| compound | space group | theory | K_0 [GPa] | experiment |
|---|---|---|---|---|
| CaTiSiO5 | C2/c | optB88-vdW | 130 | bulk modulus 131.4 GPa (titanite A2/a, isothermal, high-pressure A2/a phase, fit to data above 3.6 GPa, K' fixed at 4, high-pressure X-ray diffraction) |